First-principles data

DD-RSH-CAM run on Al3GaP4 [#215], Si(i) defect, chemically ordered alloy (remark: the guest may have taken a host atom's site) finished: distance between Si and its nearest neighbor P in the +4 charge state = 2.25 angstrom